Computed values

Compound	Space group	Theory	Bulk modulus [GPa]
CaGd$_2$BeO$_5$ (calcium gadolinium beryllium oxide)	No. 33	r²SCAN	160